First-principles data

Calculations on orthorhombic MoPt2Cu (Pmmm) with DFT (r2SCAN) yield a heat of formation of -0.24 eV atom⁻¹. Calculations on AuGaTe2 (I-42d) with BEEF-vdW yield a heat of formation of -0.22 eV atom⁻¹.